scalar-relativistic r²SCAN run on neutral N atom interacting with a neutral Xe atom in vacuum, lowest electronic state found, classical scattering by the repulsive part of the potential, N striking Xe at rest, by laboratory energy (remark: not checked against measurements) finished: nuclear stopping cross section (at 111 eV) = 61.7 eV Å², nuclear stopping cross section (at 332 eV) = 107 eV Å², nuclear stopping cross section (at 1107 eV) = 168 eV Å², nuclear stopping cross section (at 3320 eV) = 224 eV Å²
RPBE on r²SCAN geometries run on substitutional silver on an tantalum site in a-Ta36Si14N50, mean over sites (remark: not checked against measurements; a learned potential made the glass; only 1 site gave a value) finished: substitution energy (against bulk Ag and bulk Ta) = 2.49 eV
B2GP-PLYP-D3(BJ)//ωB97X-D3(BJ) run on gas-phase dissociative electron attachment e⁻ + Mg(NEtMe)(OH) → Mg(OH) + NEtMe⁻ (remark: not checked against measurements) finished: thermochemical threshold energy at 0 K = 2.33 eV
PBEsol + Landauer transport run on interstitially O-doped 31° (-5 -3 4)/(-3 2 1) asymmetric GB in theta-phase CuAl2, site ranked 1 of 88 from the most stable by a learned potential, 0.91 solute atoms per nm² (remark: the same calculation in r2SCAN missed its lab check on pure metals' clean boundaries) finished: specific resistance added to the clean boundary's = 0.070 fΩ m², specific resistance = 1.00 fΩ m², mean electron reflection probability (incident from the (-5 -3 4) grain) = 50.3 %, mean electron reflection probability (incident from the (-3 2 1) grain) = 48.7 %, Landauer conductance per area = 0.4944 ×10¹⁵ S/m²
HSE06 run on monoclinic hafnium oxide, complex formed by a substitutional carbon impurity at the oxygen site and a substitutional fluorine impurity at the oxygen site, charge 0, spin 1/2, on the O site with 4 Hf at a mean 2.20 Å and the O site with 3 Hf at a mean 2.08 Å, about C1 symmetry, nucleus: O with 4 Hf at 2.13 to 2.27 Å, 2.75 Å from the atom with the most spin (remark: this charge is never the stable one) finished: principal ¹⁷O hyperfine value (smallest in size) = -7.18 MHz, principal ¹⁷O hyperfine value (middle in size) = -7.43 MHz, principal ¹⁷O hyperfine value (largest in size) = -24.2 MHz, core-polarization part of the isotropic ¹⁷O hyperfine coupling = 4.28 MHz
r²SCAN with semicore states run on InGaZnO4 (amorphous, quench rate = 3 K/ps), O atom (bonded to 2 In and 2 Zn at 1.91 to 2.56 Å), defect-free, quenched sample 2 (remark: such values missed their lab check; a learned potential made the glass; the sign means little, as η is near 1) finished: quadrupole coupling C_Q of ¹⁷O = 3.48 MHz
r²SCAN+rVV10 run on amorphous SiO2 with 4.1 F per nm², reaction Mo(CO)6 → Mo(CO)5* + CO, 1.45 nm² cell (remark: one patch of a glass that a learned potential made; the saddle may be that of another motion; the slab has a lower form) finished: Bader charge of the reacting F atom at the transition state = -0.87 e, Bader charge of the reacting Mo atom at the transition state = 1.41 e, Bader charge of the reacting C atom at the transition state = 1.19 e
rev-vdW-DF2//r²SCAN+rVV10 run on adsorbate-free Si(001)-2×1 with SB steps in the rebonded configuration, reaction AsH2C(CH3)3(g) → AsHC(CH3)3* + H* (dissociative adsorption) at two neighbouring rebonded atoms at a step's foot (bare Si and bare Si), 4.73 nm² cell (remark: not checked against measurements; other bonds change too; the steps were kept buckled, though a level form with spins is lower in some methods) finished: adsorption energy before reaction (negative if bound) = -1.42 eV
LDA on rescaled PBEsol geometries run on Ir [Fm-3m], large monolayer island on the (100) surface, unreconstructed, Wulff shape at 0 K from the step along [010] and the step along [011] (remark: the same calculation in r2SCAN+rVV10 missed its lab check; not converged with the slab's thickness or the k-mesh) finished: ratio of the island's greatest width to its least = 1.41, share of the island's perimeter (taken by the step along [010]) = 0.0 %, share of the island's perimeter (taken by the step along [011]) = 100 %
rev-vdW-DF2 run on bulk solid W(C2HF6P)(CO)5 (C2HF6P structure in SMILES: FC(F)(F)PC(F)(F)F), molecular crystal, space group P-1, 2 formula units per primitive cell (remark: this method missed its lab check on differences between like compounds; melting and decomposition are ignored; this method overstates metal-organics' vapor pressures, on average over tenfold; a very soft mode may overstate the entropy and pressure; this functional's sublimation energies depend on the pseudopotentials) finished: log10 of the vapor pressure in Pa (-50 °C) = -1.4, log10 of the vapor pressure in Pa (0 °C) = 2.2, log10 of the vapor pressure in Pa (25 °C) = 3.6, log10 of the vapor pressure in Pa (50 °C) = 4.7, sublimation temperature at a vapor pressure of 1 Torr = 271 K
LDA run on Ni at the Σ11 [1-10] symmetric tilt grain boundary with (113) boundary plane in fcc Rh, substituting for Rh, 1.19 solute atoms per nm² (remark: the functionals differ on the solute's moment) finished: magnetic moment of the Ni solute = 0.00 μB
r²SCAN+rVV10 run on pristine ruthenium (0001) substrate, surface Ru atom (bonded to 9 Ru, and to N of the adsorbate; 0.1 Å above the adsorbate-free surface's top heavy atom) beside intact adsorbed Hf(NEtMe)4, coverage 0.63 per nm² finished: shortest bond length Ru-Ru = 2.65 Å, longest bond length Ru-Ru = 2.88 Å, bond length Ru-N (to the adsorbate) = 2.22 Å
r²SCAN+rVV10//rev-vdW-DF2 run on Al(CH3CH(CH3)O)(C2H5)* → Al(C2H5)* + CH3CH(CH3)O* on the Al-terminated γ-TiAl(110) surface (remark: the same calculation in rev-vdW-DF2 missed its lab check; the slab's lower magnetic state isn't used) finished: activation barrier from the adsorbed reactant = 0.64 eV
transition-state theory on optB88-vdW//r²SCAN+rVV10 (no better than guessing on published processes) run on Cu(111) (clean) vs. a-HfO2 (6.7 OH nm⁻²), initial uptake of HfCl4 after the inhibitor diethyl sulfide (100 Pa; a full layer wherever it stays), precursor at 10 Pa (remark: r2SCAN+rVV10 missed its lab check on sticking probabilities; first steps on ideal surfaces, not a film's selectivity; one patch of a glass that a learned potential made; the limits are for a further step that takes 1 s or no time; this approach missed its lab check on selectivity; uptake on Cu(111) is rough; uptake on HfO2 may be too high) finished: lower limit of log10 of the uptake rate on Cu(111) over that on HfO2 (150 °C) = -8.1, lower limit of log10 of the uptake rate on Cu(111) over that on HfO2 (250 °C) = -9.6, lower limit of log10 of the uptake rate on Cu(111) over that on HfO2 (350 °C) = -10.6, upper limit of log10 of the uptake rate on Cu(111) over that on HfO2 (150 °C) = 0.0, upper limit of log10 of the uptake rate on Cu(111) over that on HfO2 (250 °C) = 0.0, upper limit of log10 of the uptake rate on Cu(111) over that on HfO2 (350 °C) = 0.0
r²SCAN ΔSCF run on In-Ga-Zn oxide (amorphous, 3:1:2 metal atomic ratio), In atom (with a share of the trapped electrons; neighbours O at 2.27, 2.33 and 2.35 Å; nearest metal Zn at 3.32 Å; 1.66 Å from the defect) at an O vacancy (charge 0; the missing O was bonded to 2 In and 1 Ga; nearest metals In at 1.7 Å, In at 2.3 Å, Ga at 2.4 Å, Ga at 3.1 Å and Zn at 3.5 Å) (remark: not checked against measurements; a learned potential made the glass; it may ionize in a larger cell) finished: core-level In 3d binding-energy shift (relative to its element's mean in the defect-free film) = -0.48 eV
HSE06-D3(BJ)//r²SCAN+rVV10 run on (0001) surface of wurtzite CoO bearing 5.7 bridging OH groups per square nanometre, representing cobalt native oxide, reaction O-H* + Ru(tmm)(CO)3 → O-Ru(CO)3(tmm·H)* (Ru(tmm)(CO)3 = tricarbonyl(trimethylenemethane)ruthenium) at a full inhibitor layer of acetylacetone (enol) (bound by Hacac + OH* → C5H7O2* + H2O; 2.8 per nm²), less one molecule per cell,, 1.40 nm² cell (remark: not checked against measurements; from a constrained structure, not a true saddle; the true top may be higher) finished: transition-state energy (relative to the separated reactants) = 1.14 eV, activation barrier (from the adsorbed state) = 1.80 eV, shift of the transition-state energy by the inhibitor (inhibited less uninhibited surface, each at its best site) = 0.77 eV
optB88-vdW//rev-vdW-DF2 run on adlayer of MoCp on Mo(110), 1.12 nm² cell (remark: not checked against measurements) finished: mean formation energy per adsorbate (0.9 per nm², against Mo(s), CH4(g) and H2(g)) = 4.89 eV, mean formation energy per adsorbate (2.7 per nm², against Mo(s), CH4(g) and H2(g)) = 4.36 eV, mean formation energy per adsorbate (3.6 per nm², against Mo(s), CH4(g) and H2(g)) = 4.46 eV, mean formation energy per adsorbate (4.5 per nm², against Mo(s), CH4(g) and H2(g)) = 4.87 eV
RPBE//rev-vdW-DF2 run on the reaction TiF* → Ti* + F* on Si-terminated C54-TiSi2(111) (remark: this method puts whole depositions too far uphill) finished: reaction energy (each species adsorbed separately) = 1.00 eV
r²SCAN run on amorphous In-Zn oxide (In:Zn = 1:1), O atom (bonded to 3 In and 1 Zn; 3.35 Å from the defect) at an O vacancy (charge +2; the missing O was bonded to 3 In and 1 Zn; nearest metals Zn at 2.1 Å, In at 2.2 Å, In at 2.5 Å, In at 2.7 Å and Zn at 3.4 Å) (remark: such values missed their lab check; a learned potential made the glass) finished: quadrupole coupling C_Q of ¹⁷O = -4.72 MHz, field-gradient asymmetry η = 0.39
HSE06 run on ferroelectric lithium niobate, zinc interstitial (remark: a lower state may be missing; the guest may have taken a host atom's site; this method missed its lab check on levels) finished: zero phonon line (hole capture at charge +1) = 4.56 eV, relaxation energy (hole capture at charge +1) = 0.51 eV, mean phonon energy (hole capture at charge +1) = 48 meV, lower bound on the Huang Rhys factor (hole capture at charge +1) = 10.5, classical barrier to nonradiative capture (hole capture at charge +1) = 8.13 eV, emission peak if radiative (hole capture at charge +1) = 4.06 eV
scalar-relativistic r²SCAN run on neutral Se atom interacting with a neutral Pb atom in vacuum, lowest electronic state found, relative to the separate atoms (remark: not checked against measurements) finished: interaction energy (0.8 Å apart) = 629.0 eV, interaction energy (0.9 Å apart) = 386.5 eV, interaction energy (1 Å apart) = 240.4 eV
HSE06 run on m-zirconia, substitutional phosphorus impurity at the oxygen site, on the 4e site with 3 Zr + 1 O neighbours at a mean 2.21 Å (remark: a further charge may be stable; not checked against measurements) finished: highest stable charge = 5 e, lowest stable charge = -1 e
rev-vdW-DF2//r²SCAN+rVV10 run on HfOF2 in the amorphous phase, reaction Hf(hfac)* + F* + Hhfac(g) → Hf(hfac)2* + HF(g) at a top Hf atom (originally bonded to 6 F), 1.39 nm² cell (remark: not checked against measurements; a state may be metastable; crowded by its periodic images; one site of one small amorphous model) finished: reaction energy of the ligand's uptake = -0.12 eV
rev-vdW-DF2 run on gaseous Ga2(C11H19N2)(OMe)(Me)4 (C11H19N2 has SMILES CC(C)(C)c1cc(C(C)(C)C)[n-]n1), from the crystal with space group P21/c, 4 formula units per primitive cell finished: dipole moment = 1.41 D, mean Ga-N bond length = 2.032 Å, mean Ga-O bond length = 1.965 Å, mean Ga-C bond length = 1.976 Å